DFT results

According to r2SCAN+rVV10, a neutral Y atom on Al's site in hydrogen-covered AlN(0001) (H on three top atoms in four, 1.00 nm² cell) (remark: this method missed its lab check; includes a rearrangement of the surface) has a segregation energy from the fifth atomic layer to the top atomic layer (a covered site) (negative if favourable) of -2.82 eV, a segregation energy from the fifth atomic layer to the top atomic layer (a threefold site) (negative if favourable) of -2.80 eV and a segregation energy from the fifth atomic layer to the third atomic layer (negative if favourable) of 0.09 eV.